cubic palladium ditelluride (space group Pa-3), P = 2 GPa | PBEsol | lattice parameter a: 6.552 Å | density ρ: 8.539 g/cm^3 | mean nearest-neighbor separation: 2.706 Å | shortest bond length from Te to its first coordination sphere: 2.706 Å | maximum first-shell Te–neighbour separation r_max: 2.966 Å | ΔV/V: -2.033 % [lab value: PdTe2 (Cd(OH)2 (C6) type, P-3m1) at ambient pressure: density = 8.33 g/cm³ (single crystal, pycnometry)]